amorphous In-Ga-Zn oxide (In:Ga:Zn = 2:3:1), O atom (neighbours Ga at 1.79 Å (which has 4 O), In at 2.09 Å (6 O); 3.47 Å from the defect) at an O vacancy (charge +2; the missing O was bonded to 1 In, 1 Ga and 1 Zn; nearest metals In at 2.8 Å, Zn at 2.9 Å, Ga at 3.1 Å, In at 3.3 Å and Ga at 3.5 Å), 1 eV broadening, energy scale calibrated to ZnO's measured peak | r2SCAN with a full core hole (remark: such values missed their lab check; a learned potential made the glass; includes a lasting rearrangement of the glass) | oxygen K-edge XAS onset (0.25 Mb cross-section threshold): 531.04 eV | O K-edge XAS centroid (528–548 eV): 538.28 eV | energy of the 1st of 3 peaks in the oxygen K-edge X-ray absorption spectrum: 534.6 eV | O K-edge XAS peak position (peak 2 of 3): 540.0 eV | energy of the 3rd of 3 peaks in the O K-edge XAS spectrum: 546.8 eV
Cl/Si0.5Ge0.5(100)-(2×1) with two Cl per dimer, one on each atom, C atom (in C5H5Mg; bonded to H, 2 C and Mg; one of 5 alike) of reacted MgCp2 (turned into C10H10ClMg (with Cl from the slab, on Cl and Si)), adsorption density 0.82 nm⁻² | PBEsol ΔSCF on r2SCAN+rVV10 geometries (remark: its lab check passed, but had no case like this; one random arrangement of the alloy; other products may be lower) | C 1s core ionization energy (relative to the vacuum level of the surface with no adsorbate, calibrated using one experimental peak): 289.42 eV
RuAl (Pm-3m), K migration by the vacancy mechanism, on Ru's site, paired with a vacancy of Ru | PBEsol on r2SCAN geometries (remark: the same calculation in r2SCAN missed its lab check; may not be converged with the cell's size; an upper bound) | E_a for diffusion at constant c_v: 1.91 eV
an O vacancy with added 2 Cl near the interface of SiO2 on Si(001) (model 2), 0.8 Å into the Si from interface 1 | HISS (remark: one site in one model; one charge is only metastable; the passivant doesn't stay bonded at the defect; includes a wider rearrangement of the stack; the same calculation in HSE06 missed its lab check) | 0/-2 CTL with respect to the VBM of Si: 2.15 eV
AlN (wurtzite), Mg content 8.33% and Zr content 8.33% of cation sites, (0001) film, ε_xx = ε_yy = -3%, single SQS cell (Al40Mg4Zr4N48), lowest unconstrained switching pathway found, 48 f.u. switched | PBEsol (remark: not checked against measurements) | polarization reversal barrier: 88.8 meV per formula unit
RhAl (Pm-3m), Cu on Rh's site, rich limits set by the pure elements or spontaneous vacancies, ignoring other compounds | r2SCAN (remark: not checked against measurements) | dissolution energy of Cu from bulk Cu (Rh-rich): 1.95 eV | dissolution energy of Cu from bulk Cu (Al-rich): 0.17 eV
Zn on the Si site near the a-SiO2/a-InGaZnO4 heterointerface (interface model 2), 1.6 Å from interface 2 in a-SiO2, coordinated by 4 O | TASK (remark: one site in one model; a metastable level in HSE06; includes a wider rearrangement of the stack; not converged with the cell's size; the same calculation in HSE06 missed its lab check) | (0/-1) charge transition level above the VBM of amorphous InGaZnO4: 0.76 eV
amorphous In2O3 network, reaction In-O + HBr → In-Br + H-O of one molecule with one In-O bond, at a typical 2.24 Å In–O bond (attacked In with CN = 6 to O, leaving O bound to 4 In, angles 90°, 110° and 167° to the bond), final state | r2SCAN+rVV10 (remark: a learned potential made the glass; other bonds change too; the molecule falls apart with no barrier) | net Bader charge of the indium atom under attack: 1.86 e | net atomic charge of the leaving O from Bader analysis: -1.30 e | net Bader charge on the reacting molecule's Br: -0.58 e | net atomic charge of the transferred H from Bader analysis: 0.59 e
an extra O atom in amorphous Ta39Al14N47, in one cell, at the most stable site, with nearby atoms Al 1.78, Al 1.81, Ta 2.18, Ta 2.29 Å away | r2SCAN (remark: a most stable site has a host atom moved to another place, and a lower one may have been missed; a learned potential made the glass) | partial charge on oxygen from Bader analysis: -1.60 e | approx. partial volume V_O: 5.0 Å³ | Δr_max over all host atoms (found for N): 2.48 Å
Ag_Pd in free-standing monolayer penta-PdS2 | rev-vdW-DF2 (remark: a lower bound, as the guest's own compounds aren't counted; not checked against measurements) | E_form of the neutral defect, S-rich, Ag reference: fcc bulk: 0.73 eV | E_form of the neutral defect, Pd-rich, Ag reference: fcc bulk: 1.31 eV
bare (10-10) β-Si3N4, Cl atom (bonded to Si of the surface; one of 2 alike) of reacted SiCl4 (split into Cl2Si (on N) and 2 × Cl (on Si)), adsorption density 0.76 nm⁻² | r2SCAN ΔSCF on r2SCAN+rVV10 geometries (remark: its lab check passed, but had no case like this; other products may be lower) | Cl 2p3/2 core ionization energy (relative to the vacuum level of the surface with no adsorbate, calibrated using one experimental peak): 205.26 eV
polar orthorhombic (Pca21) Hf0.5Zr0.5O2 with Ge on 3.12% of the cation sites and Ti on 3.12% of the cation sites, zero stress, single Hf15Zr15GeTiO64 SQS, homogeneous polarization switching via the tetragonal phase | r2SCAN (remark: the same calculation in r2SCAN+rVV10 missed its lab check; real films switch at far lower fields) | intrinsic coercive field for forward switching, from the steepest slope of the energy path: 8.7 MV/cm | intrinsic coercive field for backward switching, from the steepest slope of the energy path: 10.9 MV/cm
hexagonal BN, interstitial Cu | DD-RSH-CAM | Cu–N nearest-neighbour bond length for charge +2: 2.14 Å | Cu–N nearest-neighbour bond length for charge +1: 2.11 Å | Cu–B nearest-neighbour bond length for charge 0: 1.98 Å | Cu–B nearest-neighbour bond length for charge -1: 2.11 Å
wet-etch scission of the Si-N bond in the silicon oxynitride cluster Si(OSiH3)2(NH2)-NHSiH3 by HF plus H3PO4, reactants plus 3 explicit H2O, preformed etchant complex conc. 1 M, associative mechanism | ωB97M-V/SMD//B3LYP-D4 (remark: this method missed its lab check; the change with temperature is unreliable; probably overstates the barrier, as another protonated group would leave first; ωB97M-V's Si-N barriers are far below those from measured etch rates) | ΔG‡(80 °C, largest rise from reactants or any earlier minimum): 70.3 kJ mol⁻¹ | log10 of the Eyring rate constant per bond (s⁻¹) at 80 °C and 1 M preassociated etchant: 2.5 | ΔG‡(160 °C, largest rise from reactants or any earlier minimum): 69.2 kJ mol⁻¹ | log10 of the Eyring rate constant per bond (s⁻¹) at 160 °C and 1 M preassociated etchant: 4.6
the reaction CH3CH2I* → C2H5* + I* on Rh(111) precovered with 9.9 CO per nm², 1.01 nm² cell | rev-vdW-DF2 (remark: not checked against measurements) | reaction energy for separately adsorbed reactants and products: -0.09 eV
clean AlN(10-10), N atom (bonded to 2 C and Hf) of intact adsorbed Hf(NEtMe)4, adsorption density 0.59 nm⁻² | PBEsol ΔSCF on r2SCAN+rVV10 geometries (remark: its lab check passed, but had no case like this; partly dissociated, with a bond stretched by over 18%; at best metastable, as a reacted form is lower) | N 1s core ionization energy (relative to the vacuum level of the surface with no adsorbate, calibrated using one experimental peak): 403.15 eV | N 1s binding energy shift relative to the substrate peak: 1.80 eV
W at the Cu(111)/TiN(111) coincidence interface with Ti-terminated TiN, Γ = 1/0.66 atoms/nm², 4:3 interface supercell, twisted by 30°, TiN lattice strained -2.4% and -2.4% | PBEsol (remark: not checked against measurements; an idealized interface, with no sites tried inside the TiN) | energy change on moving the solute from a substitutional site in bulk Cu to the most stable segregation site: -0.83 eV
amorphous indium gallium zinc oxide with an atomic ratio of In:Ga:Zn = 3:1:1, O atom (bonded to 3 In and 1 Zn at 2.02 to 2.41 Å), non-defective cell, melt-quench realization 7 | LAK on r2SCAN geometries (remark: such values missed their lab check; a learned potential made the glass) | ¹⁷O quadrupole coupling C_Q (eQV_zz/h): 2.03 MHz
a-InGaO (In:Ga = 2:1), H atom (of a hydroxyl; nearest O at 0.968 and 2.08 Å; its O has In at 2.15 Å (which has 5 O), In at 2.38 Å (4 O)) at interstitial H (charge -1; as a hydroxyl; nearest metals In at 2.8 Å, In at 2.8 Å, In at 3.0 Å, In at 3.0 Å and In at 3.2 Å) | r2SCAN (remark: such values missed their lab check, which had only other elements; a learned potential made the glass; metals trap two of the electrons, and in HSE06 such forms are almost never as stable as charge +1; includes a lasting rearrangement of the glass) | NQCC C_Q for ²H: 0.293 MHz | asymmetry parameter of the nuclear quadrupole interaction: 0.07
bare Ir(111), reaction CoCp2 → Co(C5H5)* + C5H5* (dissociative adsorption), 1.02 nm² cell | r2SCAN+rVV10 (remark: the saddle covers only a later part of the step; the saddle may be that of another motion) | transition-state Bader charge of the reacting Ir atom: 0.08 e | transition-state Bader charge of the reacting Co atom: 0.74 e
non-crystalline Al2O3 layer over a non-crystalline In3GaZn2O8 underlayer, Ga atom (bonded to 4 O at 1.91 to 2.08 Å and 1 N at 2.04 Å; bonded to the added N; 1.0 Å into the amorphous In3GaZn2O8 from the interface) at an O vacancy with added N (charge +1; 0.1 Å into the amorphous In3GaZn2O8 from the interface) in a stack | PBEsol ΔSCF on HSE06 geometries (remark: atoms' shifts narrowly missed their lab check; one small model of the interface) | Ga 2p BE shift (reference: mean peak position inside the amorphous In3GaZn2O8, defect absent): 0.49 eV | initial-state component of the Ga 2p binding-energy shift, referenced to the average peak position inside the pristine a-In3GaZn2O8: 0.52 eV | Ga 2p CLS, screening part (ref. mean line inside defect-free a-In3GaZn2O8): -0.03 eV
Ge(110) surface with all other sites capped by H, band of the symmetric stretch of H bonded to B and Ge (one mode per cell) at the reacting site after the step B2H6(g) → BH3* + BH3(g) (at two bonded surface atoms (bare Ge and bare Ge)), supercell cross-section 1.4 nm² | rev-vdW-DF2 (remark: the product may have lower forms) | band position (harmonic approximation): 1889 cm^-1
amorphous indium gallium zinc oxide with an atomic ratio of In:Ga:Zn = 4:1:1, Ga atom (bonded to 4 O; 3.91 Å from the defect) at an O vacancy (charge +2; the missing O was bonded to 4 In; nearest metals In at 2.2 Å, In at 2.5 Å, In at 2.5 Å, In at 2.6 Å and In at 3.1 Å) | HSE06 on r2SCAN geometries (remark: such values missed their lab check; a learned potential made the glass) | nuclear quadrupole coupling constant C_Q of ⁷¹Ga: -8.9 MHz
4H-SiC with SiO2 films on its polar faces (model 4), C atom (bonded to 1 C at 1.64 Å and 3 Si at 1.90 to 1.94 Å; 1.7 Å from the defect's centre; 1.3 Å into the 4H-SiC from the interface at the Si face (0001) of 4H-SiC) at a regular C-C bond with added F (charge -1; 0.2 Å into the 4H-SiC from the interface at the Si face (0001) of 4H-SiC) in a stack | r2SCAN ΔSCF on HSE06 geometries (remark: atoms' shifts narrowly missed their lab check; one small model of the interface; the passivant doesn't stay bonded at the defect) | C 1s binding energy minus its average over interior sites of the 4H-SiC without the defect: 0.28 eV
isolated slab with 6 metal-atom layers built from bulk antipolar Pbca ZrO2 in the (001) orientation, hkl with respect to a = 10.1 Å, b = 5.3 Å, c = 5.1 Å, bare surfaces, 1 Si on Zr sites per 53 Å² supercell, dopants in cation layer 2 from the surface | r2SCAN+rVV10 (remark: not checked against measurements) | average effective coordination number (ECN) of silicon atoms: 4.7 | average nearest-neighbor bond length of Si: 1.727 Å | average net Bader charge per Si atom: 3.22 e | average change in bond vectors far from the dopants: 0.01 Å
bare TiO2(110) in the rutile structure, ordered monolayer of the phosphonic acid C10H6F17O3P (R-PO(OH)2 → RPO3H* + H*, R = 1H,1H,2H,2H-perfluorodecyl, H* on a surface anion), molecular coverage 2.09 nm⁻², 2 per periodic cell | rev-vdW-DF2 (remark: this kind of calculation missed its lab check; sensitive to the slab's thickness; such tilts were far too large) | average tail tilt angle from the surface normal: 60 degrees
elementary step SiH4* → SiH3* + H* on the Si termination of TaSi2(10-12) at 7.9 nm⁻² Br precoverage, cell cross-section 1.53 nm^2 | optB88-vdW//rev-vdW-DF2 (remark: not checked against measurements; the surface itself rearranges; it may split as it lands; an adsorbed state may be short-lived; the layer has a lower arrangement that the search missed; may include a further rebuilding of the surface) | reaction energy for separately adsorbed reactants and products: 0.69 eV
elementary step *SiBrI → *SiBr + *I on tetragonal-phase MoSi2(110) with mixed Mo/Si termination | RPBE//rev-vdW-DF2 (remark: no saddle, as the path falls straight to the products) | energy barrier of the proposed pathway from the adsorbed reactant: 0.14 eV
HfN (Fm-3m), La diffusing by the vacancy mechanism, substitutional on the Hf site, paired with V_Hf | r2SCAN | Bader charge of La in the lowest-energy configuration: 1.35 e | magnetic moment of the lanthanum atom in the minimum-energy configuration: 0 μB | relaxation volume in the lowest-energy state: 8.3 Å³ | nearest lanthanum-nitrogen separation in the lowest-energy state: 2.43 Å
O on N's site with added H near the interface of pseudomorphic Al0.25Ga0.75N on GaN(0001), at a depth of 4.2 Å in GaN, measured from interface 1 between its Ga face (0001) and Al0.25Ga0.75N | HSE06 (remark: one site in one model; the passivant doesn't stay bonded at the defect; this method missed its lab check) | +2/0 CTL relative to the GaN VBM: 2.32 eV
an N vacancy with added O near the interface of SiO2 on Si3N4, 1.8 Å into the amorphous Si3N4 from interface 1 | r2SCAN (remark: one site in one model; not checked against measurements) | passivation reaction energy at the midgap Fermi level of amorphous Si3N4, chemical potential set by O2 molecules (negative if exothermic): -5.10 eV | reaction energy of defect + H2O → passivated defect + H2 (negative if exothermic), Fermi level at mid-gap of amorphous Si3N4: -2.61 eV
zircon-type HfSiO4, Al dopant on a Si site neighboring an Al dopant on a Si site, defect charge 0, C1 point symmetry | PBEsol at r2SCAN's lattice | ⟨d(Al–O)⟩ over 3 O neighbors of the defect Al: 1.710 Å | bond length r(O–O) in the defect center: 1.473 Å